PbGe3Si [Imm2] was studied in GGA-PBEsol, where its lowest Γ-point phonon frequency excluding acoustic modes (imaginary reported as negative) equals 29.10 cm-1.